crystal & space group & case & functional & result \\
\hline
AlV3 & P4/mmm, No. 123 & under biaxial strain of -2.4% in the (100) plane, other dimensions fixed & PBEsol & average DOS within approximately ±0.2 eV of the Fermi level 0.725 states/eV per atom; average electron speed at the Fermi level 2.861 10⁵ m/s; energy difference ΔE with respect to the unstrained lattice 19.34 meV atom⁻¹; mean in-plane stress (negative in compression) -10.06 GPa \\
InGaO3 & R3c & - & r2SCAN & lattice parameter a 5.253 angstrom; c-axis length 13.80 angstrom; calculated density 7.026 g cm⁻³; mean nearest-neighbour (NN) spacing 1.974 angstrom; distance from oxygen to the closest atom in its first coordination shell 1.939 angstrom; distance from oxygen to the furthest atom in its first coordination sphere 2.248 angstrom \\